Relaxed structures from a DFT study of the etch step (*O)Si(OH)3 + H2O(g) → *OH + Si(OH)4(g) (H2O breaking the last Si-O back bond; once the site has reacted with 2 H2O) on amorphous Si2N2O with 1.7 NH2, 3.4 OH and 3.4 NH per nm²

They can include metastable forms, forms that only their symmetry keeps from distorting, and reference structures, such as a clean host or a free molecule. Many lattices were held, and may come from another functional. Learned potentials proposed many of the starting structures, and made any amorphous part.

A slab (30 H, 38 N, 21 O and 35 Si atoms), relaxed in r2SCAN+rVV10 with the first 43 atoms held:
124
Lattice="10.922 0 0 0.0679 10.7905 0 0 0 27.5" pbc="T T F"
H 0.708 9.594 6
H 10.115 7.177 6.79
N 0.896 10.101 6.853
H 7.609 5.787 6.981
H 4.85 7.588 7.139
H 3.106 3.447 7.18
H 0.412 4.178 7.151
H 6.426 8.573 7.28
H 3.903 5.499 7.486
H 7.761 3.693 7.649
O 9.733 1.228 7.785
H 4.053 0.94 7.923
N 7.094 8.241 7.956
Si 10.594 10.637 7.956
N 2.712 3.195 8.079
Si 4.576 6.609 8.206
Si 7.427 6.565 8.23
Si 10.137 7.73 8.165
N 9.49 9.339 8.226
N 7.232 0.273 8.261
Si 1.631 9.395 8.302
H 3.095 9.39 8.338
N 7.762 3.069 8.437
Si 1.142 3.917 8.402
H 6.286 0.528 8.525
Si 8.35 1.501 8.583
N 0.922 7.84 8.628
Si 3.59 1.934 8.909
Si 7.85 9.495 8.861
N 6.018 6.035 9.082
N 8.939 6.819 9.06
N 0.775 10.541 9.269
N 3.588 7.161 9.469
O 0.424 2.97 9.571
N 1.164 5.246 9.554
Si 1.85 6.815 9.665
O 4.874 2.335 9.835
O 2.588 1.441 10.069
Si 8.107 3.356 10.133
N 8.503 1.684 10.305
N 9.365 4.446 10.44
Si 9.002 6.091 10.548
Si 0.161 4.258 10.594
Si 1.475 0.42 10.614
N 7.667 9.654 10.595
Si 6.15 5.445 10.707
N 6.682 3.821 10.951
Si 3.821 7.114 11.173
O 2.458 9.977 11.222
Si 7.782 0.531 11.25
Si 5.548 2.58 11.338
N 7.495 6.331 11.327
O 10.341 6.612 11.279
N 2.09 7.218 11.348
O 4.757 5.806 11.464
N 6.273 1.093 11.948
N 0.535 1.022 11.963
O 4.419 8.275 12.12
Si 1.806 8.752 12.057
N 0.143 9.1 12.149
N 0.453 4.002 12.344
Si 7.991 9.18 12.275
O 4.725 3.392 12.506
N 8.826 10.702 12.511
Si 10.423 7.614 12.57
Si 10.49 10.625 12.748
Si 0.977 2.427 12.915
Si 7.953 6.405 12.959
N 8.819 7.879 12.958
N 6.63 9.227 13.313
Si 5.939 0.072 13.364
N 2.594 2.292 13.439
N 8.903 5.112 13.595
Si 4.001 8.892 13.613
N 4.328 10.58 13.598
Si 10.652 5.04 13.66
N 0.332 6.678 13.708
N 2.328 8.611 13.686
Si 3.912 3.285 13.917
N 6.788 6.363 14.187
O 0.132 2.176 14.304
Si 3.333 0.991 14.367
O 10.654 10.538 14.399
O 6.799 0.731 14.618
Si 6.445 8.026 14.622
O 6.949 3.478 14.731
Si 1.388 7.607 14.75
Si 7.648 4.954 14.823
N 4.609 2.06 14.898
N 4.804 8.211 14.941
O 3.745 4.429 15.08
Si 0.452 0.894 15.263
Si 6.251 2.097 15.301
N 0.078 4.546 15.279
H 2.948 5.983 15.308
N 2.104 0.413 15.393
H 10.777 9.055 15.442
H 4.222 7.606 15.525
H 10.443 3.765 15.605
N 2.45 6.765 15.729
H 2.241 10.237 15.701
O 0.487 8.435 15.837
H 1.361 3.737 15.87
H 10.874 5.335 15.906
O 7.451 8.343 15.882
H 7.645 9.279 16.009
O 1.954 3.131 16.393
N 7.931 5.282 16.468
O 10.649 1.096 16.706
H 8.232 6.221 16.705
H 2.164 6.486 16.658
Si 3.42 3.815 16.754
H 5.795 5.075 16.763
N 6.636 2.113 16.992
H 8.274 4.592 17.12
H 7.596 1.866 17.212
O 5.267 4.395 17.214
H 0.295 1.619 17.288
H 5.886 3.595 17.303
H 3.308 1.781 17.483
H 5.995 1.586 17.575
O 3.96 2.479 17.61
O 2.911 5.033 17.754
H 3.616 5.435 18.265

A slab (30 H, 38 N, 21 O and 35 Si atoms), relaxed in r2SCAN+rVV10 with the first 43 atoms held:
124
Lattice="10.922 0 0 0.0679 10.7905 0 0 0 27.5" pbc="T T F"
H 0.708 9.594 6
H 10.115 7.177 6.79
N 0.896 10.101 6.853
H 7.609 5.787 6.981
H 4.85 7.588 7.139
H 3.106 3.447 7.18
H 0.412 4.178 7.151
H 6.426 8.573 7.28
H 3.903 5.499 7.486
H 7.761 3.693 7.649
O 9.733 1.228 7.785
H 4.053 0.94 7.923
N 7.094 8.241 7.956
Si 10.594 10.637 7.956
N 2.712 3.195 8.079
Si 4.576 6.609 8.206
Si 7.427 6.565 8.23
Si 10.137 7.73 8.165
N 9.49 9.339 8.226
N 7.232 0.273 8.261
Si 1.631 9.395 8.302
H 3.095 9.39 8.338
N 7.762 3.069 8.437
Si 1.142 3.917 8.402
H 6.286 0.528 8.525
Si 8.35 1.501 8.583
N 0.922 7.84 8.628
Si 3.59 1.934 8.909
Si 7.85 9.495 8.861
N 6.018 6.035 9.082
N 8.939 6.819 9.06
N 0.775 10.541 9.269
N 3.588 7.161 9.469
O 0.424 2.97 9.571
N 1.164 5.246 9.554
Si 1.85 6.815 9.665
O 4.874 2.335 9.835
O 2.588 1.441 10.069
Si 8.107 3.356 10.133
N 8.503 1.684 10.305
N 9.365 4.446 10.44
Si 9.002 6.091 10.548
Si 0.161 4.258 10.594
Si 1.461 0.43 10.619
N 7.668 9.654 10.609
Si 6.159 5.457 10.717
N 6.69 3.827 10.948
Si 3.829 7.187 11.18
Si 7.787 0.529 11.254
Si 5.591 2.541 11.275
O 10.322 6.62 11.309
N 2.099 7.246 11.347
O 2.435 10.006 11.276
N 7.506 6.322 11.358
O 4.787 5.883 11.501
N 0.459 1.022 11.929
N 6.288 1.094 11.947
Si 1.792 8.757 12.092
O 4.406 8.355 12.151
N 0.129 9.094 12.156
O 4.629 3.292 12.294
N 0.382 4.022 12.344
Si 7.96 9.215 12.322
N 8.807 10.725 12.538
Si 10.404 7.619 12.606
Si 10.468 10.611 12.746
Si 0.835 2.431 12.883
Si 7.941 6.43 13.004
N 8.796 7.91 12.986
Si 5.907 0.187 13.424
N 2.447 2.335 13.356
H 4.196 5.515 13.449
N 6.619 9.344 13.399
Si 3.732 3.407 13.614
Si 10.655 5.049 13.716
N 8.895 5.172 13.716
N 0.338 6.689 13.74
N 2.326 8.61 13.726
Si 3.979 8.997 13.657
N 4.286 10.712 13.684
O 3.525 4.985 13.908
N 6.771 6.456 14.232
O 10.915 2.16 14.27
Si 3.238 1.158 14.381
O 10.638 10.492 14.398
O 6.578 0.996 14.694
Si 6.43 8.115 14.687
O 6.786 3.688 14.838
Si 1.424 7.571 14.803
N 4.356 2.424 14.883
Si 7.633 5.072 14.95
N 4.778 8.291 14.979
Si 0.344 0.903 15.253
N 0.194 4.501 15.303
N 2.023 0.571 15.406
Si 5.984 2.369 15.359
H 2.91 5.854 15.507
H 4.218 7.648 15.543
H 10.841 9.035 15.502
H 10.471 3.797 15.647
N 2.427 6.68 15.838
H 0.103 5.305 15.922
O 0.545 8.413 15.901
H 2.264 10.496 15.909
O 7.424 8.424 15.954
H 7.582 9.357 16.132
H 1.381 3.729 16.367
N 8.147 5.232 16.558
O 10.56 1.091 16.699
H 8.525 6.135 16.821
H 2.131 6.585 16.802
N 6.115 2.384 17.077
O 1.732 3.214 17.14
H 0.181 1.666 17.261
H 7.502 4.919 17.273
H 4.893 3.776 17.422
H 7.053 2.421 17.46
O 4.188 4.451 17.544
H 5.591 1.677 17.58
Si 2.78 3.932 18.153
O 2.003 5.266 18.717
O 3.147 2.828 19.305
H 2.538 5.856 19.254
H 2.419 2.302 19.644

A slab (30 H, 38 N, 21 O and 35 Si atoms), relaxed in r2SCAN+rVV10 with the first 43 atoms held:
124
Lattice="10.922 0 0 0.0679 10.7905 0 0 0 27.5" pbc="T T F"
H 0.708 9.594 6
H 10.115 7.177 6.79
N 0.896 10.101 6.853
H 7.609 5.787 6.981
H 4.85 7.588 7.139
H 3.106 3.447 7.18
H 0.412 4.178 7.151
H 6.426 8.573 7.28
H 3.903 5.499 7.486
H 7.761 3.693 7.649
O 9.733 1.228 7.785
H 4.053 0.94 7.923
N 7.094 8.241 7.956
Si 10.594 10.637 7.956
N 2.712 3.195 8.079
Si 4.576 6.609 8.206
Si 7.427 6.565 8.23
Si 10.137 7.73 8.165
N 9.49 9.339 8.226
N 7.232 0.273 8.261
Si 1.631 9.395 8.302
H 3.095 9.39 8.338
N 7.762 3.069 8.437
Si 1.142 3.917 8.402
H 6.286 0.528 8.525
Si 8.35 1.501 8.583
N 0.922 7.84 8.628
Si 3.59 1.934 8.909
Si 7.85 9.495 8.861
N 6.018 6.035 9.082
N 8.939 6.819 9.06
N 0.775 10.541 9.269
N 3.588 7.161 9.469
O 0.424 2.97 9.571
N 1.164 5.246 9.554
Si 1.85 6.815 9.665
O 4.874 2.335 9.835
O 2.588 1.441 10.069
Si 8.107 3.356 10.133
N 8.503 1.684 10.305
N 9.365 4.446 10.44
Si 9.002 6.091 10.548
Si 0.161 4.258 10.594
Si 1.474 0.424 10.613
N 7.661 9.654 10.594
Si 6.158 5.455 10.718
N 6.689 3.827 10.946
Si 7.769 0.535 11.247
Si 3.827 7.137 11.182
O 2.448 9.988 11.249
Si 5.567 2.568 11.299
O 10.336 6.619 11.284
N 7.506 6.326 11.363
N 2.093 7.222 11.351
O 4.779 5.846 11.482
N 0.514 1.031 11.948
N 6.266 1.095 11.937
O 4.392 8.323 12.13
Si 1.809 8.746 12.07
N 0.146 9.094 12.152
O 4.636 3.357 12.346
N 0.42 4.014 12.349
Si 7.972 9.198 12.282
N 8.818 10.713 12.506
Si 10.41 7.615 12.574
Si 10.477 10.624 12.711
Si 0.925 2.441 12.903
Si 7.962 6.42 13.007
N 8.812 7.905 12.972
N 6.615 9.291 13.324
Si 5.906 0.144 13.394
N 2.524 2.366 13.436
Si 3.989 8.945 13.633
N 4.28 10.647 13.638
Si 10.649 5.021 13.702
N 8.907 5.129 13.659
N 0.316 6.669 13.721
N 2.327 8.594 13.718
Si 3.881 3.374 13.766
O 0.067 2.178 14.294
N 6.839 6.432 14.282
Si 3.296 1.103 14.388
O 10.648 10.536 14.36
O 3.841 4.822 14.51
O 6.855 3.519 14.614
Si 6.452 8.102 14.636
O 6.67 0.845 14.655
Si 1.354 7.601 14.733
N 4.5 2.228 14.881
Si 7.624 4.931 14.864
N 4.804 8.271 14.948
Si 0.387 0.901 15.248
N 0.149 4.538 15.331
H 10.857 9.214 15.287
N 2.056 0.565 15.441
Si 6.133 2.237 15.39
H 10.682 3.639 15.584
H 4.396 7.568 15.556
O 0.457 8.53 15.76
H 10.612 5.229 15.93
N 2.197 6.633 15.884
O 7.416 8.565 15.898
H 7.49 9.528 15.945
H 2.297 10.504 15.966
Si 3.885 4.919 16.179
H 1.82 4.155 16.275
H 1.504 6.063 16.361
N 7.898 4.973 16.545
H 2.574 7.236 16.613
O 10.535 1.03 16.669
O 5.187 4.005 16.698
O 2.632 4.108 16.823
H 6.012 4.502 16.865
H 8.496 5.703 16.944
O 4.407 6.335 16.9
H 8.722 7.745 16.886
H 10.237 7.684 16.864
N 6.731 1.97 16.967
H 8.078 4.063 16.964
H 7.212 1.102 17.146
O 9.467 7.252 17.278
H 0.161 1.172 17.445
H 5.241 6.247 17.372
H 6.23 2.309 17.77

A slab (30 H, 38 N, 21 O and 35 Si atoms), relaxed in r2SCAN+rVV10 with the first 43 atoms held:
124
Lattice="10.922 0 0 0.0679 10.7905 0 0 0 27.5" pbc="T T F"
H 0.708 9.594 6
H 10.115 7.177 6.79
N 0.896 10.101 6.853
H 7.609 5.787 6.981
H 4.85 7.588 7.139
H 3.106 3.447 7.18
H 0.412 4.178 7.151
H 6.426 8.573 7.28
H 3.903 5.499 7.486
H 7.761 3.693 7.649
O 9.733 1.228 7.785
H 4.053 0.94 7.923
N 7.094 8.241 7.956
Si 10.594 10.637 7.956
N 2.712 3.195 8.079
Si 4.576 6.609 8.206
Si 7.427 6.565 8.23
Si 10.137 7.73 8.165
N 9.49 9.339 8.226
N 7.232 0.273 8.261
Si 1.631 9.395 8.302
H 3.095 9.39 8.338
N 7.762 3.069 8.437
Si 1.142 3.917 8.402
H 6.286 0.528 8.525
Si 8.35 1.501 8.583
N 0.922 7.84 8.628
Si 3.59 1.934 8.909
Si 7.85 9.495 8.861
N 6.018 6.035 9.082
N 8.939 6.819 9.06
N 0.775 10.541 9.269
N 3.588 7.161 9.469
O 0.424 2.97 9.571
N 1.164 5.246 9.554
Si 1.85 6.815 9.665
O 4.874 2.335 9.835
O 2.588 1.441 10.069
Si 8.107 3.356 10.133
N 8.503 1.684 10.305
N 9.365 4.446 10.44
Si 9.002 6.091 10.548
Si 0.161 4.258 10.594
Si 1.477 0.42 10.616
N 7.66 9.655 10.594
Si 6.156 5.454 10.714
N 6.687 3.827 10.946
Si 7.771 0.535 11.245
Si 3.825 7.136 11.186
Si 5.563 2.572 11.303
N 7.503 6.329 11.35
O 10.34 6.613 11.278
O 2.452 9.985 11.255
N 2.094 7.221 11.353
O 4.777 5.843 11.48
N 6.265 1.096 11.933
N 0.521 1.027 11.95
Si 1.81 8.743 12.078
N 0.147 9.089 12.141
O 4.385 8.311 12.154
Si 7.98 9.201 12.278
O 4.657 3.361 12.378
N 0.414 4.004 12.352
N 8.824 10.715 12.502
Si 10.41 7.612 12.566
Si 10.484 10.619 12.711
Si 0.932 2.433 12.912
Si 7.947 6.42 12.993
N 8.811 7.9 12.96
N 6.629 9.302 13.328
Si 5.912 0.143 13.388
N 2.536 2.355 13.445
Si 10.632 5.021 13.693
N 8.886 5.137 13.658
N 0.313 6.662 13.711
N 2.312 8.592 13.735
Si 3.978 8.936 13.656
N 4.292 10.639 13.653
Si 3.882 3.373 13.792
O 0.085 2.152 14.304
N 6.813 6.449 14.251
Si 3.307 1.095 14.399
O 10.657 10.509 14.356
O 6.711 0.863 14.628
O 3.8 4.796 14.564
Si 6.453 8.113 14.626
Si 1.315 7.603 14.75
O 6.838 3.592 14.773
N 4.52 2.22 14.896
Si 7.632 5.004 14.908
N 4.809 8.282 14.972
Si 0.396 0.864 15.249
N 0.111 4.526 15.316
Si 6.16 2.218 15.385
H 10.724 9.106 15.371
N 2.071 0.552 15.455
H 10.657 3.611 15.533
H 4.453 7.52 15.549
O 0.386 8.458 15.797
H 10.509 5.168 15.914
N 2.199 6.664 15.91
O 7.438 8.517 15.902
H 7.652 9.458 15.92
H 2.314 10.482 15.966
H 1.592 4.287 16.23
Si 3.716 4.935 16.235
N 8.163 5.172 16.51
H 1.495 6.286 16.542
H 2.708 7.32 16.503
O 10.537 0.974 16.67
O 2.388 4.173 16.812
O 4.43 6.305 16.834
H 8.311 6.101 16.881
N 6.582 1.881 16.999
O 4.86 3.929 16.958
H 7.345 1.237 17.152
H 4.431 3.093 17.171
H 7.697 4.604 17.205
H 0.152 1.232 17.423
H 5.245 6.198 17.354
H 6.933 7.776 17.507
H 6.524 2.583 17.717
O 6.698 7.169 18.237
H 6.295 7.727 18.908

A slab (30 H, 38 N, 21 O and 35 Si atoms), relaxed in r2SCAN+rVV10 with the first 43 atoms held:
124
Lattice="10.922 0 0 0.0679 10.7905 0 0 0 27.5" pbc="T T F"
H 0.708 9.594 6
H 10.115 7.177 6.79
N 0.896 10.101 6.853
H 7.609 5.787 6.981
H 4.85 7.588 7.139
H 3.106 3.447 7.18
H 0.412 4.178 7.151
H 6.426 8.573 7.28
H 3.903 5.499 7.486
H 7.761 3.693 7.649
O 9.733 1.228 7.785
H 4.053 0.94 7.923
N 7.094 8.241 7.956
Si 10.594 10.637 7.956
N 2.712 3.195 8.079
Si 4.576 6.609 8.206
Si 7.427 6.565 8.23
Si 10.137 7.73 8.165
N 9.49 9.339 8.226
N 7.232 0.273 8.261
Si 1.631 9.395 8.302
H 3.095 9.39 8.338
N 7.762 3.069 8.437
Si 1.142 3.917 8.402
H 6.286 0.528 8.525
Si 8.35 1.501 8.583
N 0.922 7.84 8.628
Si 3.59 1.934 8.909
Si 7.85 9.495 8.861
N 6.018 6.035 9.082
N 8.939 6.819 9.06
N 0.775 10.541 9.269
N 3.588 7.161 9.469
O 0.424 2.97 9.571
N 1.164 5.246 9.554
Si 1.85 6.815 9.665
O 4.874 2.335 9.835
O 2.588 1.441 10.069
Si 8.107 3.356 10.133
N 8.503 1.684 10.305
N 9.365 4.446 10.44
Si 9.002 6.091 10.548
Si 0.161 4.258 10.594
Si 1.476 0.423 10.614
N 7.655 9.651 10.592
Si 6.155 5.453 10.716
N 6.687 3.824 10.947
Si 7.766 0.531 11.24
Si 3.821 7.138 11.187
Si 5.564 2.566 11.305
O 10.343 6.615 11.27
O 2.454 9.992 11.254
N 7.503 6.324 11.357
N 2.09 7.23 11.352
O 4.777 5.846 11.483
N 0.527 1.04 11.949
N 6.258 1.084 11.932
Si 1.81 8.754 12.082
N 0.144 9.102 12.133
O 4.368 8.313 12.161
N 0.44 4.009 12.342
Si 7.979 9.196 12.278
O 4.673 3.353 12.396
N 8.821 10.714 12.494
Si 10.415 7.62 12.553
Si 10.481 10.633 12.7
Si 0.952 2.44 12.916
Si 7.966 6.414 12.997
N 8.817 7.899 12.956
N 6.632 9.284 13.332
Si 5.914 0.125 13.39
N 2.554 2.349 13.469
N 8.914 5.117 13.639
Si 10.666 5.032 13.671
N 0.315 6.677 13.699
N 2.289 8.622 13.746
Si 3.964 8.921 13.672
N 4.299 10.621 13.684
Si 3.911 3.351 13.816
O 0.096 2.183 14.307
N 6.856 6.431 14.282
O 10.648 10.551 14.34
Si 3.315 1.081 14.425
O 6.732 0.847 14.617
O 3.871 4.758 14.623
Si 6.461 8.099 14.645
O 6.854 3.583 14.796
Si 1.26 7.66 14.768
N 4.544 2.194 14.922
Si 7.669 4.98 14.892
N 4.805 8.227 14.958
Si 0.392 0.887 15.248
N 0.2 4.539 15.281
H 10.562 9.113 15.31
Si 6.194 2.189 15.397
N 2.063 0.553 15.473
H 4.457 7.432 15.497
H 10.689 3.676 15.581
O 0.232 8.482 15.749
H 10.796 5.282 15.894
N 2.149 6.78 15.919
O 7.424 8.512 15.923
H 7.597 9.46 15.966
H 2.293 10.48 15.983
H 1.694 4.292 16.181
Si 3.834 4.826 16.296
H 2.836 7.348 16.403
N 8.187 5.161 16.519
O 10.522 1.032 16.662
H 8.863 5.895 16.699
H 1.555 6.427 16.662
O 2.44 4.176 16.822
O 4.424 6.247 16.82
N 6.683 1.851 16.989
O 4.945 3.84 17.045
H 8.433 4.313 17.015
H 7.391 1.148 17.134
H 4.524 3.008 17.289
H 0.151 1.118 17.444
H 5.199 6.296 17.443
H 6.647 2.536 17.724
H 7.106 6.09 17.725
H 6.799 7.575 17.724
O 6.574 6.762 18.203

A slab (30 H, 38 N, 21 O and 35 Si atoms), relaxed in r2SCAN+rVV10 with the first 43 atoms held:
124
Lattice="10.922 0 0 0.0679 10.7905 0 0 0 27.5" pbc="T T F"
H 0.708 9.594 6
H 10.115 7.177 6.79
N 0.896 10.101 6.853
H 7.609 5.787 6.981
H 4.85 7.588 7.139
H 3.106 3.447 7.18
H 0.412 4.178 7.151
H 6.426 8.573 7.28
H 3.903 5.499 7.486
H 7.761 3.693 7.649
O 9.733 1.228 7.785
H 4.053 0.94 7.923
N 7.094 8.241 7.956
Si 10.594 10.637 7.956
N 2.712 3.195 8.079
Si 4.576 6.609 8.206
Si 7.427 6.565 8.23
Si 10.137 7.73 8.165
N 9.49 9.339 8.226
N 7.232 0.273 8.261
Si 1.631 9.395 8.302
H 3.095 9.39 8.338
N 7.762 3.069 8.437
Si 1.142 3.917 8.402
H 6.286 0.528 8.525
Si 8.35 1.501 8.583
N 0.922 7.84 8.628
Si 3.59 1.934 8.909
Si 7.85 9.495 8.861
N 6.018 6.035 9.082
N 8.939 6.819 9.06
N 0.775 10.541 9.269
N 3.588 7.161 9.469
O 0.424 2.97 9.571
N 1.164 5.246 9.554
Si 1.85 6.815 9.665
O 4.874 2.335 9.835
O 2.588 1.441 10.069
Si 8.107 3.356 10.133
N 8.503 1.684 10.305
N 9.365 4.446 10.44
Si 9.002 6.091 10.548
Si 0.161 4.258 10.594
Si 1.473 0.428 10.613
N 7.662 9.645 10.59
Si 6.155 5.452 10.718
N 6.684 3.82 10.949
Si 7.772 0.523 11.237
Si 3.817 7.138 11.185
O 2.456 9.988 11.223
Si 5.566 2.559 11.307
O 10.344 6.616 11.264
N 7.509 6.312 11.361
N 2.087 7.229 11.35
O 4.772 5.842 11.482
N 6.251 1.066 11.911
N 0.543 1.043 11.964
Si 1.795 8.765 12.055
N 0.127 9.109 12.099
O 4.359 8.313 12.16
N 0.45 4.018 12.347
Si 7.979 9.184 12.275
O 4.701 3.334 12.438
Si 10.411 7.626 12.541
N 8.817 10.708 12.5
Si 10.483 10.634 12.703
Si 0.962 2.453 12.938
Si 7.974 6.395 13.004
N 8.814 7.889 12.959
N 6.611 9.25 13.307
Si 5.902 0.093 13.353
N 2.567 2.362 13.522
Si 10.693 5.045 13.71
N 8.935 5.12 13.685
N 0.314 6.708 13.695
N 2.258 8.674 13.715
Si 3.933 8.933 13.66
N 4.289 10.628 13.672
Si 3.953 3.318 13.865
N 6.825 6.394 14.247
O 0.082 2.172 14.306
O 10.66 10.525 14.344
Si 3.317 1.069 14.46
O 6.749 0.801 14.564
Si 6.423 8.051 14.607
O 6.844 3.56 14.789
O 3.977 4.691 14.754
Si 1.26 7.694 14.761
Si 7.676 4.96 14.909
N 4.776 8.218 14.94
N 4.571 2.159 14.985
Si 0.383 0.883 15.249
H 2.833 6.184 15.232
N 0.302 4.524 15.275
Si 6.253 2.132 15.367
H 10.674 9.159 15.433
N 2.056 0.552 15.494
H 4.362 7.524 15.556
H 10.627 3.826 15.699
N 2.142 6.695 15.766
O 0.346 8.51 15.841
H 0.354 5.343 15.878
O 7.387 8.475 15.896
H 7.555 9.426 15.919
H 2.268 10.483 16.018
H 1.842 4.144 16.257
Si 4.002 4.614 16.438
N 8.214 5.089 16.516
H 2.531 7.04 16.629
O 10.501 0.968 16.66
H 8.69 5.951 16.754
N 6.793 1.743 16.942
O 2.578 4.012 16.902
O 4.431 6.121 16.882
H 7.522 1.042 16.959
O 5.147 3.756 17.237
H 7.524 4.878 17.228
H 0.098 1.235 17.423
H 4.883 2.856 17.464
H 5.154 6.279 17.521
H 6.849 7.764 17.494
H 7.019 2.481 17.591
O 6.428 7.286 18.237
H 7.096 7.201 18.921
